PBEsol on HSE06 geometries gives the N–Cl complex (NO–ClO) in monoclinic ZrO2 [P21/c] (charge -1, spin 1/2, on the O site with 4 Zr at a mean 2.21 Å and the O site with 3 Zr at a mean 2.09 Å, about C1 symmetry, nucleus: Zr with 7 O at 2.06 to 2.30 Å, 5.56 Å from the atom with the most spin) (remark: hardly checked against measurements for such a metal; much of the isotropic part may be the PAW potential's error; the isotropic part is numerically unsure by about 3 MHz; the orbital term is left out, and may be large; the isotropic part lacks core polarization) a ⁹¹Zr Fermi contact term A_iso of -6.26 MHz.